First-principles data

According to AM05, Sb3AlAs4 [P3m1] has an E_form of 0.07 eV atom⁻¹.